First-principles data

We ran r²SCAN on the (1-11) surface of AuLiGe2Cl6 (P1) and found that its surface energy is 0.1 J/m². We ran r²SCAN on the (110) surface of ordered Cd0.5Zn0.5Sb1.5As0.5 (P4_1) and found that its surface energy is 0.5 J/m². When the (111) surface of TaRhGe (tantalum rhodium germanide) (F-43m) is calculated with r²SCAN+rVV10 (remark: may be polar), the surface energy is 2.6 J/m². We ran r²SCAN+rVV10 on the (31-1) surface of Ag2Te17 (silver telluride) (C2) and found that its surface energy is 0.3 J/m². We ran r²SCAN on the (110) surface of zinc-blende ZnSe (F-43m) and found that its surface energy is 0.4 J/m². When it is measured, the surface energy is 0.6 J/m² ((110) face, fracture energy, fracture experiments). We ran r²SCAN on the (100) surface of HgZn2Te3 (mercury zinc telluride) (Cmc2_1) and found that its surface energy is 0.2 J/m². We ran r²SCAN on the (0001) surface of MoRe4N3 (P-6m2) and found that its surface energy is 1.1 J/m². When the (001) surface of CuNiMoNb5B6 (Cm) (no spin) is calculated with r²SCAN, the surface energy is 2.9 J/m². We ran r²SCAN on the (311) surface of half-Heusler AgMgSb and found that its surface energy is 0.8 J/m². When the (100) surface of Er-Ga compound ErGa6 (P4/nbm) is calculated with r²SCAN, the surface energy is 0.8 J/m². When the (0001) surface of Ti5Ga2C3 (titanium gallium carbide) (R-3m) is calculated with r²SCAN, the surface energy is 2.2 J/m². When the (310) surface of NdPO4 (I41/amd) is calculated with r²SCAN+rVV10, the surface energy is 1.1 J/m². We ran r²SCAN+rVV10 on the (100) surface of ordered Cd0.5Zn0.5Te (I-42d) and found that its surface energy is 0.5 J/m². When the (20-21) surface of NbC (niobium carbide) (P6_3/mmc) is calculated with r²SCAN, the surface energy is 2.3 J/m². In the lab, NbC (Fm-3m) shows a mean surface energy of 2.35 J/m². We ran r²SCAN+rVV10 on the (100) surface of Ca3GeCl3 (Pm-3m) and found that its surface energy is 0.4 J/m². We ran r²SCAN on the (10-11) surface of HfTiN2 (P63/mmc) and found that its surface energy is 2.2 J/m². We ran r²SCAN+rVV10 on the (211) surface of Zn2SiSe4 (I-42m) and found that its surface energy is 0.6 J/m². When the (10-14) surface of NOF3 (R3m) is calculated with r²SCAN+rVV10, the surface energy is 0.1 J/m². When the (11-20) surface of ordered CdTe0.8S0.2 (R3m) is calculated with r²SCAN+rVV10, the surface energy is 0.3 J/m². We ran r²SCAN on the (312) surface of Ta-Nb-Al compound TaNb6Al (I4/mmm) and found that its surface energy is 2.5 J/m². We ran r²SCAN on the (10-13) surface of LuTaP2 (lutetium tantalum phosphide) (P6_3/mmc) and found that its surface energy is 1.7 J/m². We ran r²SCAN+rVV10 on the (20-1) surface of Sc5SbTe5 (C2/m) and found that its surface energy is 0.6 J/m². We ran r²SCAN on the (010) surface of liberite (BeLi2SiO4) and found that its surface energy is 0.8 J/m². When the (10-11) surface of Ni4AlSi3 (nickel aluminum silicide) (R3) (no spin) is calculated with r²SCAN, the surface energy is 1.3 J/m².